Calculated properties

Calculations on orthorhombic carbon diselenide (CSe2) (Cmce) (under an applied pressure of 3 GPa) with r²SCAN+D3(BJ) yield an enthalpy relative to the P42/mnm structure of -38.57 meV/atom.